Computed values

formula	space group	experiment	method	remark	result
C15 HfFe2	Fd-3m	saturation moment per atom 0.973 μB (MgCu2 type)	r2SCAN meta-GGA	-	maximum local magnetic moment 2.46 Bohr magnetons; saturation magnetisation μ_0M_s 0.99 T; abs((N_↑ − N_↓)/(N_↑ + N_↓)) at EF 5 %; energy of the lowest non-ferromagnetic order relative to the ferromagnetic state 116 meV per magnetic atom
tetragonal LaMn2C2	I4/mmm	-	r2SCAN meta-GGA	-	maximum local magnetic moment 1.71 Bohr magnetons; saturation magnetisation μ_0M_s 0.57 T; abs((N_↑ − N_↓)/(N_↑ + N_↓)) at EF 39 %; energy of the lowest non-ferromagnetic order relative to the ferromagnetic state 26 meV per magnetic atom
hexagonal La3In	P63/mmc	-	r2SCAN meta-GGA	the magnetic order is undecided	maximum local magnetic moment 0.13 Bohr magnetons; saturation magnetisation μ_0M_s 0.06 T; abs((N_↑ − N_↓)/(N_↑ + N_↓)) at EF 13 %; energy of the lowest non-ferromagnetic order relative to the ferromagnetic state 2 meV per magnetic atom
triclinic NaMn2F6	P1	-	r2SCAN+U	the magnetic order is undecided	maximum local magnetic moment 3.87 Bohr magnetons; saturation magnetisation μ_0M_s 0.87 T; abs((N_↑ − N_↓)/(N_↑ + N_↓)) at EF 100 %; energy of the lowest non-ferromagnetic order relative to the ferromagnetic state 3.9 meV per magnetic atom
rhombohedral KLi2MnF6	R-3	-	r2SCAN+U	the magnetic order is undecided	maximum local magnetic moment 4.27 Bohr magnetons; saturation magnetisation μ_0M_s 0.39 T; energy of the lowest non-ferromagnetic order relative to the ferromagnetic state 0.0 meV per magnetic atom
orthorhombic GdOs2B2	Fddd	-	GGA-PBE	-	maximum local magnetic moment 6.90 Bohr magnetons; saturation magnetisation μ_0M_s 1.09 T; abs((N_↑ − N_↓)/(N_↑ + N_↓)) at EF 12 %; energy of the lowest non-ferromagnetic order relative to the ferromagnetic state 1 meV per magnetic atom
hexagonal Ta2Mn3Fe	P63/mmc	-	r2SCAN meta-GGA	-	maximum local magnetic moment 2.25 Bohr magnetons; saturation magnetisation μ_0M_s 0.00 T; abs((N_↑ − N_↓)/(N_↑ + N_↓)) at EF 0.0 %; energy of the lowest non-ferromagnetic order relative to the ferromagnetic state -56 meV per magnetic atom
ScCoAl	R-3m	-	r2SCAN meta-GGA	-	maximum local magnetic moment 1.66 Bohr magnetons; saturation magnetisation μ_0M_s 0.00 T; abs((N_↑ − N_↓)/(N_↑ + N_↓)) at EF 0.0 %; energy of the lowest non-ferromagnetic order relative to the ferromagnetic state -6 meV per magnetic atom